Q: What does HSEsol give for K2SnBr6 in I4/m (at the lattice parameters of K2GeBr6)?
A: The computed band gap is 2.67 eV.